Simulation summary

1. C2TaV (#123): PBEsol stiffness matrix element C13 119.1 GPa, stiffness matrix element C33 745.2 GPa, stiffness matrix element C44 187.1 GPa, Poisson's ratio (Voigt–Reuss–Hill average) 0.218, longitudinal sound velocity vl (polycrystalline) 7.721 km/s, isotropic aggregate VS 4.634 km/s
2. Ta2O5 (Pmmn), -0.5% biaxial strain in the (010) plane: PBEsol electron effective mass 0.42 m₀